{"compound": "Au₂WTaZr₄", "space_group": "Pmma, orthorhombic", "system": "superlattice with a 2 + 2 repeat", "method": "r²SCAN", "enthalpy of formation [eV per atom]": -0.27}
{"compound": "Zr2InN", "space_group": "R-3m", "method": "r²SCAN", "enthalpy of formation [eV per atom]": -1.21}
{"compound": "InAuHf", "space_group": "F4̄3m, cubic", "method": "LDA", "enthalpy of formation [eV per atom]": -0.43}
{"compound": "B₄SbAsP₂", "space_group": "Pm, monoclinic", "system": "superlattice with a 1 + 1 repeat", "method": "MS2", "remark": "doubtful: it includes the strain energy of another functional's geometry", "enthalpy of formation [eV per atom]": -0.13}
{"compound": "cubic Laves phase lanthanum dialuminide", "space_group": "Fd3̄m, cubic", "method": "SevenNet-0 (machine-learned potential)", "enthalpy of formation [eV per atom]": -0.52, "experimental value": "formation enthalpy -150.62 kJ/mol (298 K)"}
{"compound": "Zr₄SiGe", "space_group": "P4/mbm, tetragonal", "system": "superlattice with a 2 + 2 repeat", "method": "r²SCAN", "enthalpy of formation [eV per atom]": -0.83}
{"compound": "Y₂CS", "space_group": "R3m, rhombohedral", "method": "r²SCAN", "enthalpy of formation [eV per atom]": -1.51}
{"compound": "BaMg2Co", "space_group": "Cmcm", "method": "optB86b-vdW", "remark": "doubtful: it includes the strain energy of another functional's geometry", "enthalpy of formation [eV per atom]": 0.12}
{"compound": "LuLaBaO₂", "space_group": "Pmmn, orthorhombic", "system": "superlattice with a 2 + 2 repeat", "method": "SOGGA", "enthalpy of formation [eV per atom]": -2.22}
{"compound": "CoRhMo₂", "space_group": "I4/mmm, tetragonal", "method": "HSE06", "enthalpy of formation [eV per atom]": 0.13}
{"compound": "HfNbSeSTe2", "space_group": "P3m1", "system": "2 + 2 superlattice", "method": "LAK", "remark": "doubtful: it includes the strain energy of another functional's geometry", "enthalpy of formation [eV per atom]": -0.94}
{"compound": "GaAlCr₅Mo", "space_group": "P4̄m2, tetragonal", "system": "superlattice with a 2 + 2 repeat", "method": "PBEsol", "enthalpy of formation [eV per atom]": -0.07}
{"compound": "CoCrTi₂", "space_group": "P4/mmm, tetragonal", "method": "MACE-MPA-0 (machine-learned potential)", "enthalpy of formation [eV per atom]": -0.22}
{"compound": "Ag₂YbLiSbP", "space_group": "P3̄m1, trigonal", "system": "superlattice with a 2 + 2 repeat", "method": "MS0", "remark": "doubtful: it includes the strain energy of another functional's geometry", "enthalpy of formation [eV per atom]": -0.55}
{"compound": "Cu₃Co₃Pt₂", "space_group": "R3̄m, rhombohedral", "system": "superlattice with a 1 + 1 repeat", "method": "MACE-MPA-0 (machine-learned potential)", "enthalpy of formation [eV per atom]": -0.01}
{"compound": "RuNb₅SiGe", "space_group": "P4̄m2, tetragonal", "system": "superlattice with a 2 + 2 repeat", "method": "rev-vdW-DF2", "remark": "doubtful: it includes the strain energy of another functional's geometry", "enthalpy of formation [eV per atom]": -0.37}
{"compound": "Cd3Hg3S4Se2", "space_group": "P1", "system": "2 + 2 superlattice", "method": "r²SCAN", "enthalpy of formation [eV per atom]": -0.49}
{"compound": "NiMnS₂", "space_group": "P4̄m2, tetragonal", "method": "RPA@r2SCAN", "enthalpy of formation [eV per atom]": -0.51}
{"compound": "Cu₆SrBaSi₂", "space_group": "P4̄m2, tetragonal", "system": "superlattice with a 1 + 1 repeat", "method": "PBEsol", "enthalpy of formation [eV per atom]": -0.18}
{"compound": "MnAl2Ge", "space_group": "P63/mmc", "method": "RPA@PBEsol", "remark": "doubtful: it includes the strain energy of another functional's geometry", "enthalpy of formation [eV per atom]": -0.15}
{"compound": "CdGeN2", "space_group": "I-42d", "method": "PBEsol+D3(BJ)", "remark": "doubtful: it includes the strain energy of another functional's geometry", "enthalpy of formation [eV per atom]": -0.12}
{"compound": "PbSnCa₂AsP", "space_group": "P4mm, tetragonal", "system": "superlattice with a 1 + 1 repeat", "method": "PBEsol", "enthalpy of formation [eV per atom]": -0.71}
{"compound": "VMn₂Si", "space_group": "F4̄3m, cubic", "method": "RPA@PBEsol", "remark": "doubtful: it includes the strain energy of another functional's geometry", "enthalpy of formation [eV per atom]": -0.18}
{"compound": "Cd₂SiGeN₄", "space_group": "I4̄, tetragonal", "system": "superlattice with a 3 + 3 repeat", "method": "LDA", "remark": "doubtful: it includes the strain energy of another functional's geometry", "enthalpy of formation [eV per atom]": -0.74}